When Rb2CdNp2Se6 (C2/m) is calculated with HSE06, the theoretical band gap is 2.02 eV.
We ran r²SCAN on HfTaCo2Ir2Zn2 (#115) and found that its mean Bader charge (Hf) is 1.68 e, its mean Bader charge (Ta) is 1.46 e, its mean Bader charge (Co) is -0.23 e, its mean Bader charge (Ir) is -1.63 e and its mean Bader charge (Zn) is 0.29 e.
When LiSr4Mo3O12 (Im-3m) is calculated with r2SCAN+U, the electron density of states mass is 1.5 m_e, the effective density of conduction states at 300 K is 4.6e+19 per cm³, the distance to the next conduction band of its spin is 0.00 eV, the distance to the conduction bottom of the other spin is 0.22 eV, the hole mass is 4.3 m_e and the hole density of states mass is 6.5 m_e.
When BaAgAs (P-6m2) is calculated with r2SCAN+rVV10, the mean Bader basin volume (Ba) is 26.9 Å³, the mean Bader basin volume (Ag) is 24.2 Å³ and the mean Bader basin volume (As) is 30.9 Å³.
When CaAg2In (Fm-3m) is calculated with r²SCAN, the reflectance (450 nm) is 69 %, the reflectance (550 nm) is 78 %, the reflectance (633 nm) is 78 % and the reflectance (650 nm) is 78 %.
When Sr2CaAu4Zn3 (#115) is calculated with r²SCAN, the nearest neighbours (Au–Zn) is 2.57 Å, the nearest neighbours (Ca–Au) is 2.90 Å and the nearest neighbours (Sr–Zn) is 3.40 Å.
We ran HSE06 on BaCaYSbO6 (F-43m) and found that its theoretical least direct gap is 5.29 eV, its theoretical band gap with spin-orbit coupling is 5.29 eV and its theoretical least direct gap with spin-orbit coupling is 5.29 eV.
When Ca2LaNi4In2 (#12) is calculated with r²SCAN, the energy of formation is -0.30 eV/atom.
We ran r2SCAN+U+rVV10 on Cs2VI2Cl4 (Immm) and found that its nearest neighbours (V–Cl) is 2.31 Å, its nearest neighbours (V–I) is 2.76 Å and its nearest neighbours (Cs–Cl) is 3.70 Å.
We ran r2SCAN+U on RaMn2O(PO4)2 (#5) and found that its sizes of spin moments (with spin-orbit coupling, Mn) is 3.29 μB and its net spin moment (with spin-orbit coupling) is 8.00 μB per formula unit.
We ran r²SCAN on KBiP4O12 (#14) and found that its elastic constant (C11) is 89.0 GPa, its elastic constant (C12) is 46.4 GPa, its elastic constant (C13) is 33.6 GPa, its elastic constant (C22) is 95.3 GPa, its elastic constant (C23) is 48.3 GPa and its elastic constant (C33) is 92.3 GPa.
We ran r²SCAN on NbMnRuIr (#216) and found that its magnetisation is 0.95 T and its spin polarisation at Fermi level is -24 %.